Relaxed structures from a DFT study of an O vacancy near the interface of amorphous La2O3 on amorphous HfO2

They can include metastable forms and reference structures, such as a clean host or a free molecule. Learned potentials proposed many of the starting structures, and made any amorphous part.

A periodic cell (Hf80La72O267, charge -1, net moment 1 μB), relaxed in HSE06:
419
Lattice="11 11 0 -11 11 0 0 0 24.8596" pbc="T T T"
La 1.965 9.236 0.087
La -8.99 9.269 0.051
La 1.198 4.719 0.275
O 4.399 6.186 0.309
Hf -1.303 7.165 0.325
O 4.455 17.2 0.287
Hf -1.371 18.16 0.311
O -2.725 13.184 0.408
O 8.281 13.215 0.355
La 1.112 15.779 0.435
O 0.52 18.573 0.79
O 0.605 7.42 0.856
La 7.611 10.537 0.928
La -3.409 10.611 0.866
O -10.23 10.925 0.866
O 0.732 10.891 0.897
La 4.476 12.947 1.114
La -6.591 12.966 1.107
La -3.405 4.416 1.389
O -2.115 8.584 1.408
La -3.354 15.341 1.437
O 0.306 3.065 1.493
O -5.071 8.649 1.521
O -2.178 19.514 1.482
O 5.898 8.595 1.594
O 0.295 13.973 1.552
O -1.407 16.599 1.617
O -1.497 5.689 1.705
O -8.109 8.586 2.027
O 2.882 8.675 2.052
O -4.967 11.625 2.3
O 6.09 11.591 2.335
O -7.187 14.758 2.421
O 4.287 14.713 2.519
La 4.03 16.976 2.728
La 4.059 5.951 2.848
O 1.552 16.649 2.878
O -4.575 5.843 2.968
La -10.204 11.779 2.977
La 0.865 11.784 3.001
O -4.588 16.703 3.051
La -6.402 9.789 3.176
La 4.594 9.773 3.249
O -7.728 11.797 3.18
O 3.338 11.864 3.192
La 0.806 18.888 3.179
La -3.211 7.777 3.344
La 0.863 7.97 3.321
O 9.494 11.214 3.392
La -3.287 18.682 3.443
O -2.87 3.542 3.479
O -1.39 11.236 3.53
O -2.809 14.477 3.538
La -0.337 4.285 3.638
La -0.374 15.178 3.627
O 1.606 5.853 3.669
La -3.385 12.222 4.026
La 7.633 12.324 4.038
O -1.209 7.871 4.442
O -9.915 9.93 4.391
O -1.19 18.757 4.418
O 1.024 2.584 4.504
O -4.3 9.461 4.481
O 1.172 9.996 4.497
O 1.121 13.613 4.529
O 6.616 9.332 4.554
La -7.486 13.732 4.557
La 3.567 13.77 4.59
La -4.441 4.659 5
O 4.301 4.938 5.032
O 3.885 8.164 4.986
O -7.032 8.329 5.022
O 4.179 16.103 4.982
La -4.389 15.516 5.223
O -5.169 13.276 5.285
O 5.887 13.425 5.459
La 9.916 10.015 5.625
O -3.645 6.664 5.745
La -1.072 10.07 5.693
O -0.92 4.355 5.817
O -3.63 17.62 5.82
O -0.829 15.332 5.854
La -8.302 10.377 6.151
O -2.539 11.855 6.21
O 8.546 11.854 6.172
La 2.693 10.418 6.261
La 2.63 6.363 6.357
O 0.69 7.58 6.544
La 5.692 8.181 6.542
La -5.157 8.371 6.462
O 0.795 18.472 6.518
La -1.382 6.529 6.603
La 2.822 17.42 6.57
La -1.319 17.493 6.607
O -8.147 12.882 6.713
O 2.912 12.868 6.747
La 0.535 2.598 6.864
La 0.607 13.632 6.904
O 5.107 10.396 7.141
O -5.911 10.483 7.121
O -10.364 10.739 7.09
O 0.621 10.81 7.188
La 6.651 12.115 7.438
La -4.407 12.251 7.429
O 1.694 4.474 7.628
O -1.914 8.785 7.628
O -1.759 19.759 7.615
O 1.8 15.495 7.686
O -7.889 8.627 7.798
O 3.073 8.634 7.831
O 4.29 5.771 7.919
O -4.524 14.502 8.042
O 4.503 16.614 8.055
La -7.104 14.448 8.282
La 3.945 14.352 8.392
La 0.662 8.797 8.547
La 0.679 19.806 8.497
O 6.514 14.024 8.744
O -1.381 5.914 8.875
O -1.348 16.938 8.91
O -5.055 8.147 9.09
O 5.96 8.062 9.081
O 0.504 2.28 9.271
La -6.633 9.928 9.347
O 0.532 13.334 9.312
La 4.371 9.871 9.398
O 7.49 11.095 9.476
O -3.55 11.267 9.521
La 8.119 8.879 9.645
O 4.359 12.213 9.65
O -6.545 12.327 9.583
La -3.259 15.802 9.597
La -3.259 4.797 9.681
La -2.934 8.985 9.673
La 0.537 4.847 9.898
La 0.611 15.877 9.918
La 3.939 6.563 9.995
O 1.681 7.043 10.021
O 2.104 10.232 10.023
O -8.876 10.267 9.978
O 1.78 18.025 9.991
La 4.061 17.56 10.071
La -1.284 12.02 10.202
La 9.701 11.983 10.198
O -0.711 20.633 10.328
O 2.87 3.999 10.368
O -0.748 9.634 10.36
O 2.892 14.955 10.424
O -1.692 3.474 10.602
O -1.819 14.382 10.564
La -8.865 12.381 10.694
La 2.124 12.342 10.761
O -5.098 15.079 11.142
La 6.09 12.857 11.175
O 5.843 15.156 11.233
La -4.898 12.778 11.305
O 3.919 8.529 11.558
O -7.062 8.552 11.565
La 1.343 19.811 11.732
O -3.163 5.955 11.781
La 1.318 8.812 11.771
O -3.149 16.933 11.763
O -2.662 12.207 12.134
O 8.305 12.228 12.072
O 0.073 1.306 12.193
O 0.067 12.349 12.225
O 4.408 5.87 12.343
O 7.689 9.538 12.3
O -3.337 9.557 12.323
O 0.919 4.656 12.417
O -0.229 7.121 12.384
O -7.172 12.654 12.367
O 3.845 12.675 12.381
O 0.915 15.67 12.417
O 4.392 16.902 12.41
O -0.218 18.135 12.365
La 3.124 3.91 12.78
La 3.134 14.91 12.8
Hf -4.638 16.14 12.837
La -1.364 3.237 12.896
Hf -4.633 5.165 12.905
La -1.39 14.245 12.893
La -2.341 7.692 13.116
La -2.34 18.671 13.122
O -8.97 10.708 13.189
O 2.033 10.74 13.185
Hf 4.231 7.677 13.336
Hf -6.781 7.713 13.357
O -3.8 14.318 13.378
O 7.224 14.335 13.385
O 2.222 7.466 13.575
Hf -2.962 10.996 13.625
Hf 8.019 11.007 13.569
O -4.989 11.777 13.595
O 6.02 11.773 13.574
O 2.211 18.498 13.579
O -4.777 7.219 13.7
O 6.224 7.181 13.681
Hf 0.724 6.159 13.816
Hf 0.718 17.179 13.819
Hf -7.147 11.38 14.006
Hf 3.878 11.373 13.986
Hf 0.396 0.54 14.112
O -1.137 9.892 14.122
O 9.844 9.875 14.123
Hf 0.408 11.584 14.137
O 4.388 9.428 14.406
O -6.599 9.451 14.43
O -1.448 1.48 14.507
O -5.795 15.381 14.482
O 5.199 15.356 14.5
O 1.279 2.269 14.601
O -1.416 12.523 14.558
O 1.329 13.289 14.617
O -0.431 4.573 14.725
O -0.424 15.569 14.729
O -3.124 5.842 14.847
O 2.365 5.007 14.874
Hf 6.282 13.454 14.949
O 2.366 16.041 14.889
O -3.108 16.836 14.852
O -0.701 7.246 15.039
Hf -4.736 13.467 14.968
O -0.701 18.243 15.03
O -6.831 13.013 15.058
O 4.19 12.975 15.078
O -3.35 8.977 15.431
O 4.442 7.048 15.479
O -6.556 7.056 15.489
O 7.643 8.928 15.466
O 7.47 11.749 15.652
O -3.513 11.791 15.655
Hf -4.453 7.14 15.765
Hf 6.54 7.1 15.764
O -8.319 10.863 15.873
O 2.7 10.86 15.892
Hf 1.098 3.689 15.963
Hf 1.117 14.714 15.971
O -2.951 3.285 16.059
Hf 4.105 4.874 16.128
Hf -1.286 8.958 16.065
O -2.957 14.342 16.103
Hf 4.105 15.907 16.126
Hf -1.294 19.927 16.062
Hf -1.61 5.482 16.15
O -0.023 11.008 16.186
O 10.961 11.01 16.179
Hf -1.635 16.405 16.179
Hf -7.067 9.127 16.423
Hf 3.934 9.098 16.405
O -5.894 11.041 16.452
O 5.106 10.995 16.476
Hf 9.258 12.435 16.631
Hf -1.73 12.457 16.692
O 2.875 3.423 16.863
O 0.391 5.651 16.892
O -5.572 14.039 16.863
O 5.454 14.004 16.876
O 2.907 14.431 16.858
O 0.377 16.657 16.907
Hf 6.821 10.241 17.029
Hf -4.183 10.278 17.017
O -2.323 7.216 17.055
O -2.305 18.163 17.074
O -0.339 2.881 17.16
O -5.087 5.574 17.208
O 2.221 8.374 17.198
O 5.737 8.444 17.213
O -5.253 8.475 17.196
Hf -7.258 12.528 17.186
Hf 3.768 12.523 17.166
O -0.33 13.922 17.161
O -5.084 16.565 17.211
O 2.226 19.378 17.205
O -2.187 10.429 17.412
O 8.817 10.447 17.432
Hf -9.567 10.35 17.548
O 3.336 6.023 17.641
Hf 1.442 10.354 17.556
O 3.33 17.035 17.648
O -0.159 8.953 17.746
O -0.167 19.94 17.735
Hf -3.932 14.647 17.911
Hf 7.111 14.645 17.858
O -2.264 4.899 18.028
O -9.198 12.375 18.028
O 1.845 12.385 18.026
O -2.279 15.862 18.088
O -7.514 10.363 18.229
O -3.158 12.796 18.184
O 7.922 12.818 18.205
Hf 1.432 6.583 18.306
O 3.476 10.325 18.258
Hf 1.417 17.607 18.31
O 1.421 4.504 19.01
Hf -6.176 6.225 18.977
Hf 4.824 6.243 18.986
O -4.737 10.296 18.96
O 6.228 10.31 18.977
O -0.917 12.052 19.032
O 1.412 15.506 19.015
O -6.474 12.744 19.093
O 4.606 12.687 19.144
O -0.89 1.043 19.2
Hf 0.559 2.627 19.173
Hf -2.123 6.524 19.192
O -2.524 8.503 19.243
O 8.463 8.507 19.231
Hf 0.574 13.632 19.175
Hf -2.129 17.523 19.194
Hf -1.156 10.014 19.314
Hf 9.845 10.004 19.337
O -4.155 6.501 19.639
O -0.149 6.946 19.644
O -10.083 10.294 19.55
O 0.912 10.35 19.573
O -4.161 17.528 19.625
O -0.157 17.959 19.662
O 4.477 4.577 19.884
Hf 4.457 10.796 19.944
Hf -6.482 10.867 19.927
O -3.959 14.361 19.933
O 7.006 14.399 19.859
O 4.423 15.541 19.854
O 2.707 6.643 20.085
O -6.214 7.905 20.079
O 4.779 7.932 20.11
Hf -4.329 8.625 20.149
O 2.695 17.642 20.081
Hf 6.673 8.633 20.154
O -1.083 3.317 20.303
Hf -2.593 12.826 20.329
O -1.038 14.251 20.336
Hf 8.432 12.853 20.352
Hf 2.451 4.667 20.816
O 8.446 10.742 20.787
O -2.52 10.762 20.788
O 1.723 13.613 20.85
Hf 5.237 13.84 20.805
Hf 2.417 15.687 20.839
O 1.697 2.617 20.851
Hf -5.711 13.764 20.864
O -7.845 9.646 21.081
O 3.141 9.649 21.137
O -0.652 9.122 21.228
O -1.93 5.864 21.284
O -1.944 16.854 21.301
O -0.655 20.143 21.258
O -5.264 9.941 21.394
O 5.723 9.967 21.408
O 0.654 5.212 21.511
Hf -9.752 9.961 21.458
Hf 1.221 9.96 21.476
O 0.623 16.201 21.513
O -6.928 12.048 21.64
O 4.113 12.065 21.659
O 6.695 12.682 21.656
Hf -7.377 7.691 21.828
O -3.421 7.949 21.795
O 7.547 7.96 21.806
Hf -0.175 7.028 21.918
Hf 3.605 7.658 21.851
Hf -0.174 18.029 21.939
O -7.288 14.512 22.046
O 3.708 14.503 22.066
Hf -0.891 4.047 22.254
Hf -0.918 15.039 22.277
O -4.852 15.279 22.329
O 6.098 15.257 22.287
O -1.91 2.196 22.405
O 1.537 8.135 22.425
O -2.08 13.226 22.37
O 1.543 19.15 22.427
Hf -3.652 5.955 22.483
Hf -2.426 9.581 22.534
Hf 8.554 9.584 22.538
Hf -3.636 16.968 22.534
O 2.99 5.855 22.587
O 3.007 16.873 22.561
O -5.613 6.714 22.686
O 5.375 6.706 22.725
O -9.874 11.428 22.715
O 1.102 11.437 22.712
Hf -8.514 13.032 22.832
Hf 2.449 13.046 22.863
Hf 5.001 10.741 23.126
Hf -5.936 10.824 23.093
O -1.347 19.063 23.333
O 0.635 3.133 23.369
O -2.612 4.402 23.401
O -1.274 8.097 23.351
O 0.597 14.11 23.37
Hf -3.822 13.634 23.485
Hf 7.257 13.582 23.48
O -2.587 15.431 23.483
Hf 4.501 4.787 23.611
O -6.86 8.879 23.613
Hf 4.482 15.791 23.617
O -0.393 5.758 23.66
O 4.101 8.856 23.651
O -0.367 16.782 23.667
O -4.26 9.479 23.803
O 6.692 9.453 23.846
O -1.876 10.738 23.964
O 9.098 10.721 23.993
O -7.575 11.629 24.135
O 3.383 11.625 24.137
O 6.075 11.989 24.229
O -4.889 11.994 24.29
O 3.064 3.421 24.403
O -3.568 6.648 24.428
O 3.046 14.463 24.453
O -3.595 17.654 24.484
La -0.534 1.463 24.577
Hf -5.294 7.797 24.601
La -0.549 12.463 24.618
Hf 5.662 7.764 24.664
O 5.865 14.644 24.733
O -5.165 14.67 24.809

A periodic cell (Hf80La72O267, charge -2), relaxed in HSE06:
419
Lattice="11 11 0 -11 11 0 0 0 24.8596" pbc="T T T"
La -8.906 9.324 0.03
La 1.954 9.233 0.072
La 1.201 4.747 0.261
O 4.396 6.179 0.291
Hf -1.315 7.148 0.323
O 4.515 17.182 0.291
Hf -1.335 18.208 0.286
O 8.29 13.189 0.351
O -2.667 13.314 0.427
La 1.124 15.791 0.418
O 0.548 18.651 0.734
O 0.611 7.393 0.837
La -3.383 10.555 0.932
La 7.61 10.554 0.899
O 0.753 10.902 0.893
O -10.064 11.044 0.918
La -6.441 13.042 0.974
La 4.476 12.943 1.101
La -3.411 4.398 1.395
O -2.063 8.567 1.448
La -3.261 15.396 1.397
O 0.294 3.11 1.494
O -5.009 8.644 1.494
O -2.143 19.543 1.485
O 5.915 8.607 1.576
O 0.319 13.988 1.559
O -1.314 16.654 1.602
O -1.521 5.693 1.723
O -8.093 8.619 2.035
O 2.881 8.675 2.037
O 6.092 11.59 2.324
O -5.03 11.64 2.353
O -7.16 14.644 2.461
O 4.304 14.695 2.514
La 4.048 16.957 2.718
La 4.038 5.875 2.802
O 1.58 16.65 2.845
O -4.567 5.82 2.988
La 0.867 11.78 2.995
O -4.588 16.726 3.031
La -10.174 11.738 3.071
La 0.783 18.881 3.122
La -6.346 9.732 3.219
La 4.599 9.766 3.228
O 3.339 11.843 3.189
La 0.86 7.955 3.286
La -3.185 7.727 3.358
O 9.532 11.244 3.392
La -3.273 18.701 3.422
O -2.872 3.522 3.483
O -1.418 11.237 3.476
O -2.778 14.518 3.531
La -0.325 4.265 3.623
O 1.616 5.832 3.564
La -0.33 15.195 3.628
O -7.787 11.496 3.886
La -3.365 12.273 4.019
La 7.637 12.305 4.036
O -1.192 18.69 4.409
O 0.965 20.833 4.406
O 1.054 2.598 4.517
O -1.187 7.842 4.455
O 6.65 9.35 4.55
O -4.274 9.401 4.501
O 1.148 9.985 4.478
O 1.135 13.607 4.522
La -7.433 13.695 4.625
La 3.582 13.746 4.589
La -4.433 4.636 5.016
O 4.306 4.982 5.01
O 3.885 8.245 5.021
O -7.018 8.264 5.035
O 4.188 16.069 4.978
La -4.374 15.572 5.136
O -5.107 13.336 5.345
O 5.893 13.401 5.457
La 9.895 9.986 5.637
La -1.074 10.055 5.674
O -0.907 4.342 5.822
O -3.624 6.629 5.777
O -3.625 17.63 5.825
O -0.8 15.321 5.855
La -8.296 10.401 6.072
La 2.702 10.374 6.24
O 8.534 11.841 6.172
O -2.506 11.863 6.184
La 2.671 6.361 6.395
O 0.726 7.562 6.545
La 5.715 8.201 6.543
La -5.165 8.321 6.494
La -1.352 6.509 6.608
La 2.827 17.407 6.556
La -1.31 17.474 6.614
O 0.796 18.454 6.557
O 2.918 12.848 6.74
O -8.129 12.916 6.768
La 0.554 2.609 6.879
La 0.617 13.606 6.899
O 5.108 10.394 7.149
O -5.902 10.458 7.121
O -10.369 10.76 7.06
O 0.628 10.782 7.169
La 6.653 12.114 7.441
La -4.377 12.213 7.431
O -1.877 8.783 7.626
O -1.754 19.742 7.627
O 1.69 4.505 7.657
O 1.805 15.47 7.698
O -7.822 8.512 7.846
O 3.097 8.597 7.846
O 4.333 5.739 7.945
O 4.516 16.591 8.044
La -7.08 14.423 8.343
O -4.541 14.367 8.269
La 3.937 14.341 8.392
La 0.671 8.794 8.542
La 0.715 19.823 8.479
O 6.524 14.022 8.743
O -1.381 5.932 8.89
O -1.359 16.908 8.909
O -5.026 8.116 9.098
O 5.975 8.066 9.088
O 0.513 2.279 9.285
La -6.622 9.912 9.34
O 0.522 13.302 9.303
La 4.38 9.869 9.402
O 7.5 11.09 9.478
O -3.534 11.221 9.513
O -6.571 12.294 9.624
La -3.263 15.795 9.637
La -3.265 4.803 9.676
La 8.136 8.877 9.653
La -2.91 8.951 9.67
O 4.366 12.209 9.653
La 0.542 4.849 9.907
La 0.593 15.856 9.916
La 3.95 6.567 10.005
O 1.692 7.042 10.035
O 2.114 10.225 10.016
O -8.866 10.252 9.964
La 4.035 17.581 10.03
O 1.749 18.018 10.013
La -1.292 12.01 10.21
La 9.701 11.992 10.197
O -0.694 20.641 10.324
O 2.871 3.996 10.394
O -0.732 9.632 10.365
O 2.873 14.921 10.426
O -1.695 3.476 10.599
O -1.78 14.398 10.584
La -8.867 12.355 10.717
La 2.121 12.336 10.76
La 6.091 12.858 11.175
O -5.114 15.08 11.194
O 5.845 15.15 11.227
La -4.91 12.786 11.292
O 3.925 8.534 11.563
O -7.069 8.552 11.554
La 1.329 19.8 11.725
O -3.162 5.955 11.778
La 1.319 8.81 11.768
O -3.148 16.928 11.786
O -2.674 12.214 12.13
O 8.305 12.233 12.074
O 0.064 1.311 12.202
O 0.062 12.336 12.229
O 7.693 9.543 12.306
O -3.333 9.559 12.325
O 0.917 4.662 12.423
O 4.408 5.88 12.358
O -0.23 7.125 12.386
O -7.173 12.665 12.381
O 3.841 12.678 12.381
O 0.905 15.669 12.425
O 4.388 16.904 12.384
O -0.231 18.135 12.376
La 3.128 3.915 12.785
La 3.128 14.918 12.792
La -1.366 3.242 12.896
Hf -4.639 5.169 12.894
La -1.384 14.245 12.899
Hf -4.635 16.143 12.871
La -2.344 7.692 13.117
La -2.347 18.675 13.136
O -8.973 10.72 13.173
O 2.033 10.741 13.187
Hf -6.786 7.709 13.341
Hf 4.229 7.682 13.342
O -3.787 14.323 13.406
O 7.221 14.339 13.384
O 2.219 7.473 13.581
Hf -2.972 11.002 13.623
Hf 8.023 11.015 13.573
O -4.99 11.781 13.597
O 6.018 11.778 13.573
O 2.206 18.492 13.575
O -4.783 7.219 13.69
O 6.223 7.189 13.695
Hf 0.72 6.163 13.822
Hf 0.709 17.179 13.827
Hf -7.15 11.383 14.01
Hf 3.876 11.38 13.985
Hf 0.399 0.548 14.118
O -1.143 9.892 14.128
O 9.843 9.879 14.129
Hf 0.404 11.576 14.138
O -6.606 9.449 14.414
O 4.391 9.437 14.407
O -1.446 1.486 14.513
O -5.801 15.378 14.495
O 5.193 15.364 14.489
O 1.284 2.276 14.604
O -1.429 12.514 14.558
O 1.307 13.288 14.622
O -0.434 4.574 14.724
O -0.438 15.568 14.738
O -3.129 5.845 14.843
O 2.364 5.015 14.88
Hf 6.277 13.461 14.944
O 2.355 16.038 14.893
O -3.12 16.828 14.858
O -0.714 7.248 15.034
Hf -4.733 13.468 14.982
O -0.705 18.246 15.036
O -6.825 13.007 15.074
O 4.183 12.985 15.073
O -3.359 8.974 15.436
O -6.564 7.055 15.477
O 4.439 7.059 15.485
O 7.642 8.93 15.471
O 7.467 11.758 15.646
O -3.523 11.787 15.667
Hf -4.462 7.139 15.76
Hf 6.54 7.102 15.777
O -8.328 10.857 15.86
O 2.695 10.868 15.889
Hf 1.101 3.696 15.968
Hf 1.104 14.715 15.978
O -2.961 3.298 16.06
Hf 4.099 4.881 16.136
Hf -1.62 5.474 16.15
Hf -1.298 8.952 16.065
O -2.965 14.341 16.128
Hf 4.102 15.897 16.125
Hf -1.296 19.928 16.063
O -0.029 11.011 16.192
O 10.958 11.015 16.181
Hf -1.659 16.378 16.194
Hf -7.08 9.115 16.402
Hf 3.936 9.105 16.402
O -5.9 11.028 16.457
O 5.102 11.007 16.468
Hf 9.251 12.443 16.645
Hf -1.737 12.448 16.686
O 2.882 3.425 16.866
O 0.383 5.669 16.874
O -5.571 14.034 16.879
O 5.437 14.022 16.865
O 2.896 14.426 16.858
O 0.355 16.645 16.915
Hf -4.192 10.268 17.036
Hf 6.818 10.253 17.026
O -0.351 2.898 17.143
O -2.332 7.211 17.053
O -2.319 18.146 17.073
O -5.09 5.58 17.206
O 2.215 8.382 17.18
O -5.269 8.473 17.187
O 5.736 8.454 17.217
Hf -7.242 12.531 17.2
Hf 3.761 12.526 17.164
O -0.337 13.909 17.169
O -5.095 16.568 17.213
O 2.208 19.372 17.189
O -2.187 10.427 17.417
O 8.81 10.447 17.422
Hf -9.576 10.353 17.544
O 3.321 6.034 17.636
Hf 1.437 10.353 17.551
O 3.327 17.032 17.633
O -0.16 8.938 17.741
O -0.173 19.946 17.737
Hf 7.093 14.656 17.857
O -2.274 4.898 18.03
O -9.187 12.383 18.02
O 1.842 12.38 18.031
Hf -3.948 14.621 17.956
O -2.3 15.848 18.113
O -7.53 10.341 18.207
O -3.143 12.784 18.195
O 7.88 12.815 18.192
Hf 1.413 6.617 18.283
O 3.476 10.325 18.253
Hf 1.418 17.6 18.306
O 1.39 4.512 18.975
Hf -6.189 6.237 18.98
Hf 4.814 6.237 18.982
O -4.733 10.288 18.981
O 6.227 10.317 18.972
O 1.412 15.497 19.011
O -0.92 1.064 19.133
O -0.913 12.036 19.081
O -6.409 12.693 19.103
O 4.605 12.693 19.135
Hf 0.55 2.629 19.166
Hf -2.138 6.523 19.196
O -2.541 8.502 19.242
O 8.46 8.513 19.219
Hf 0.583 13.631 19.181
Hf -2.131 17.527 19.192
Hf -1.158 9.993 19.324
Hf 9.834 10.021 19.327
O -10.108 10.345 19.548
O -0.162 6.954 19.636
O 0.918 10.326 19.563
O -4.164 17.525 19.62
O -4.164 6.503 19.658
O -0.154 17.963 19.655
O 4.429 15.54 19.846
O 4.483 4.559 19.851
Hf -6.532 10.791 19.909
Hf 4.458 10.805 19.938
O 7.005 14.408 19.857
O -3.974 14.283 19.968
O 2.691 6.661 20.061
O -6.216 7.922 20.061
O 4.776 7.924 20.111
Hf 6.666 8.631 20.139
O 2.703 17.625 20.052
Hf -4.331 8.627 20.194
O -1.094 3.32 20.295
Hf -2.559 12.809 20.34
Hf 8.424 12.865 20.34
O -1.032 14.247 20.339
O 1.649 2.632 20.84
Hf 2.405 4.698 20.774
O -2.526 10.741 20.811
O 8.455 10.762 20.778
Hf 5.239 13.845 20.809
Hf 2.427 15.697 20.838
O 1.731 13.61 20.85
Hf -5.757 13.753 20.948
O -7.908 9.592 20.998
O 3.148 9.663 21.139
O -0.644 9.12 21.228
O -0.659 20.157 21.243
O -1.927 5.861 21.28
O -1.94 16.857 21.285
O -5.352 9.899 21.421
O 5.727 9.97 21.395
O 0.64 5.227 21.509
Hf -9.766 9.979 21.462
Hf 1.226 9.963 21.472
O -7.065 12.04 21.5
O 0.627 16.203 21.504
O 6.7 12.68 21.647
O 4.121 12.072 21.652
O -3.381 7.952 21.813
O 7.552 7.973 21.786
Hf -0.186 7.04 21.919
Hf -7.365 7.723 21.857
Hf 3.608 7.662 21.853
Hf -0.162 18.039 21.923
O -7.366 14.586 21.975
O 3.711 14.508 22.063
Hf -0.879 4.031 22.257
Hf -0.922 15.052 22.272
O 6.111 15.238 22.291
O -4.835 15.287 22.275
O -1.901 2.183 22.396
O 1.539 8.141 22.419
O -2.099 13.238 22.368
O 1.527 19.164 22.421
Hf -3.635 5.948 22.486
Hf 8.551 9.601 22.53
Hf -3.626 16.989 22.524
O 2.993 5.879 22.579
Hf -2.413 9.592 22.584
O 3.021 16.88 22.556
O -5.58 6.693 22.665
O 5.388 6.704 22.715
O 1.099 11.444 22.702
O -9.813 11.42 22.764
Hf -8.446 13.04 22.83
Hf 2.448 13.052 22.858
Hf -5.77 11.184 22.976
Hf 5.001 10.738 23.114
O -1.365 19.057 23.297
O 0.643 3.14 23.379
O -2.6 4.385 23.404
O -1.234 8.125 23.375
O 0.595 14.12 23.364
Hf 7.271 13.573 23.474
Hf -3.851 13.661 23.491
O -2.584 15.46 23.464
Hf 4.507 4.758 23.562
O -6.91 8.753 23.616
O 4.107 8.855 23.645
Hf 4.5 15.8 23.616
O -0.407 5.76 23.652
O -0.355 16.798 23.657
O -4.214 9.51 23.794
O 6.704 9.459 23.828
O -1.851 10.738 24.028
O 9.156 10.7 23.998
O -7.453 11.625 24.113
O 3.385 11.624 24.123
O 6.079 11.981 24.218
O 3.079 3.456 24.406
O -3.531 6.662 24.412
O -4.686 12 24.423
O 3.052 14.466 24.448
O -3.581 17.674 24.487
La -0.485 1.469 24.613
Hf -5.288 7.841 24.55
La -0.555 12.49 24.635
Hf 5.66 7.749 24.661
O 5.875 14.627 24.73
O -5.104 14.773 24.852
